DFT results

## tetragonal In2Ge2O7 (indium germanate) (P43212, tetragonal), in the Y2Ge2O7 lattice
DFT-r2SCAN results
remark: without LO-TO splitting
highest Γ-point phonon frequency: 857 cm^-1